First-principles data

In2Ga2N3F3 [R3, No. 146] by LDA -> calculated band gap 0.76 eV
fluorite-type nickel disilicide, +3% biaxial strain in the (110) plane by optB88-vdW -> calculated band gap 0.00 eV
ScBP2 [Amm2, No. 38] by PBE -> calculated band gap 0.00 eV
boron arsenide (BAs), sheet by HSE06@PBE -> calculated band gap 1.20 eV
aluminum niobate (AlNbO4) [P2/c, No. 13] by GW (G0W0 from PBE) -> calculated band gap 4.88 eV
copper zinc hydride CuZnH3 [Pm-3m, No. 221], at 6 GPa by r2SCAN+D3(BJ) -> calculated band gap 0.00 eV
Au-Al-Bi compound AuAl2Bi2 [C2/c, No. 15], -1% uniaxial strain along [001] by PBE -> calculated band gap 0.00 eV
hafnium niobium titanium oxide HfNbTiO6 [Imm2, No. 44] by PBEsol -> calculated band gap 0.00 eV